{"compound": "Ag2CdSiO4", "space_group": "I-4", "method": "r2SCAN+D3(BJ)", "remark": "doubtful: it includes the strain energy of another functional's geometry", "heat of formation [eV atom⁻¹]": -1.49}
{"compound": "CaCuBi", "space_group": "P4/nmm, tetragonal", "method": "OFR2", "V/N [Å³ per atom]": 23.7}
{"compound": "HfTi2SnS8", "space_group": "P3m1", "system": "at 1 GPa", "method": "DFT (LDA)", "calculated minimum direct band gap [eV]": 0.400}
{"compound": "Mg₂LaNi₉", "space_group": "R3̄m, rhombohedral", "method": "TASK", "remark": "doubtful", "spin polarisation near the Fermi level [%]": -46.13, "maximum local spin moment [Bohr magnetons]": 0.393}